First-principles data

Compound	System	Functional	Remark	Relative enthalpy ΔH at 298 K (isolated reactants taken as zero) [kJ mol⁻¹]
pre-reaction complex of the gas-phase ligand exchange CuI + Al(CH3)2Cl → CuCl + Al(CH3)2I	singlet	r2SCAN-D4//ωB97X-D3(BJ)	not checked against measurements	-141.0